{"compound": "kyawthuite (BiSbO4)", "system": "neutral antisite antimony on the bismuth sublattice, vs. pure elements, 36 atoms/cell", "method": "DFT (r2SCAN)", "E_f [eV]": -0.1}
{"compound": "In2Te2S", "space_group": "Cm", "system": "silicon replacing indium (next to 1 S and 3 Te), on 1 of 12 sublattice sites", "method": "DFT (PBE)", "N(E) within ~0.4 eV of E_F [states/eV per atom]": 0.169}
{"compound": "In2Ga2AlAs5", "space_group": "R3m", "system": "(11-20) surface, 6.2 Å film", "method": "DFT (PBEsol)", "mean NN distance [angstrom]": 2.480, "slab thickness between the outermost nuclei [angstrom]": 4.845, "shortest interatomic distance d_min [angstrom]": 2.424}
{"compound": "TiH2", "system": "thin film exposing the (111) face, about 10 Å thick, with bromine in place of the outermost hydrogen", "method": "DFT (PBE)", "N(E) within ~0.2 eV of E_F [states/eV per atom]": 0.480}
{"compound": "TiSi2(010)", "space_group": "Immm", "system": "8.5 Å thick layer", "method": "DFT (r2SCAN)", "surface energy σ [J m⁻²]": 1.9}
{"compound": "MgZn3O4", "space_group": "I-42m", "system": "Ni substituting for Zn (site 1 of 2), 1 in 12", "method": "DFT (PBEsol)", "substitutional energy [eV]": 2.5}
{"compound": "TaNbAsP", "space_group": "Imm2", "system": "Sn substituting for As, 20% Sn", "method": "DFT (PBEsol)", "N(E) within ~0.4 eV of E_F [states/eV per atom]": 0.308}
{"compound": "theta-Al2Cu", "space_group": "I4/mcm", "system": "(101) surface, 7.6 Å film", "method": "DFT (PBEsol)", "WF [eV]": 4.3}
{"compound": "rhombohedral BiAlO3", "space_group": "R3c", "method": "HSEsol", "theoretical VBM–CBM gap [eV]": 3.9}
{"compound": "RuCoSi4", "space_group": "C2/m", "method": "DFT (PBEsol)", "length of lattice vector a [angstrom]": 12.41, "b-axis length [angstrom]": 3.732, "cell length c [angstrom]": 6.975, "ρ_calc [g/cc]": 5.620, "mean NN distance [angstrom]": 2.296, "cell angle beta (conventional cell) [°]": 95.05}
{"compound": "Zn4Te3S", "space_group": "P-43m", "system": "copper replacing zinc, x_Cu = 12.5%", "method": "DFT (PBE)", "length of lattice vector a [angstrom]": 5.963, "doped-site bond distance d_avg, averaged over the 4 nearest neighbours [angstrom]": 2.533, "relative change in volume per atom [%]": -1.950}
{"compound": "TaHfC2", "space_group": "P-6m2", "system": "neutral missing hafnium atom, supercell of 32 atoms", "method": "optB88-vdW", "N(E) within ~0.4 eV of E_F [states/eV per atom]": 0.280}
{"compound": "WMoS2Se2", "space_group": "Pm", "method": "PBE+D3(BJ)", "length of lattice vector a [angstrom]": 5.560, "b-axis length [angstrom]": 3.214, "cell length c [angstrom]": 12.48}
{"compound": "Mn3AlC", "space_group": "Pm-3m", "method": "AM05", "remark": "doubtful: the k-mesh, or the interpolation on it, may be too coarse", "N(E) within ~0.4 eV of E_F [states/eV per atom]": 0.921, "electron spin polarization in an energy window around E_F [%]": -27.13}
{"compound": "2H-WS2", "system": "arsenic replacing sulfur, +3% biaxial strain in the (0001) plane, 1/16 doping", "method": "DFT-LDA", "substitutional energy [eV]": 1.9}
{"compound": "TiSi3C4", "space_group": "P3m1", "system": "phosphorus replacing carbon (site 4 of 4), on 1 of 16 sublattice sites", "method": "DFT-LDA", "length of lattice vector a [angstrom]": 3.150, "cell length c [angstrom]": 10.40, "doped-site bond distance d_avg, averaged over the 4 nearest neighbours [angstrom]": 2.247, "relative change in volume per atom [%]": 3.410}